r2SCAN predicts that tetragonal Nb2CoRh in P4/mmm has a volume of 15.1 Å³ per atom.
r²SCAN+U gives orthorhombic CaMgCo2F8 in Cmmm a shear modulus of 32.5 GPa, a Young's modulus of 87.8 GPa, a Poisson ratio of 0.35, a density of 3.72 g/cm³, a hydrostatic bulk modulus of 97.9 GPa and a universal anisotropy index of 4.5.